TaWO5 (C2/c, #15) by r²SCAN+U => net spin moment 0.00 μ_B/atom